{"formula": "CrReFeAl", "sg": "Pmmm", "xc": "DFT (PBEsol)", "remark": "doubtful: the cell and its end members may not have kept one structure", "energy of mixing from Cr2FeAl and Re2FeAl in the Pmmm structure [meV/atom]": -5.401}